Calculated properties

compound; system; theory; remark; thermochemical onset at 0 K [eV]
dissociative electron attachment to gas-phase CH₂(SiH₃)₂ forming SiH₃⁻ and CH₂SiH₃; parent molecule: 1,3-disilapropane; ωB97M-V//ωB97X-D3(BJ); not checked against measurements; 2.33
dissociative ionization channel e⁻ + [InI₃]2(g) → InI₃⁺(g) + InI₃(g) + 2 e⁻; -; PBE0-D3(BJ)//ωB97X-D3(BJ); not checked against measurements; 10.15
gas-phase dissociative electron attachment e⁻ + AlMe2(dmp) → AlMe(dmp)⁻ + CH3; dmp: 3-dimethylaminopropyl; r²SCAN-D4//ωB97X-D3(BJ); not checked against measurements; 3.28
loss of H⁻ from WH₂F₃ on gas-phase electron attachment to leave neutral WHF₃; -; B2GP-PLYP-D3(BJ)//ωB97X-D3(BJ); not checked against measurements; 1.59
dissociative electron capture by gaseous CHFCl₂ to give CFCl₂⁻ and atomic hydrogen; -; CCSD(T)//ωB97X-D3(BJ); not checked against measurements; 2.06
gas-phase CO⁺ formation via e⁻ + CoF(CO) → CoF + CO⁺ + 2e⁻; -; B2GP-PLYP-D3(BJ)//ωB97X-D3(BJ); "not checked against measurements; a ground state's spin is unsure"; 16.56
gas-phase dissociative electron attachment e⁻ + NiCl2(cod) → NiCl2⁻ + cod; cod: 1,5-cyclooctadiene; r²SCAN-D4//ωB97X-D3(BJ); not checked against measurements; -1.30
the gas-phase dissociative electron attachment e⁻ + SnH2Me → SnH2⁻ + CH3; -; PBE0-D3(BJ)//ωB97X-D3(BJ); not checked against measurements; 0.53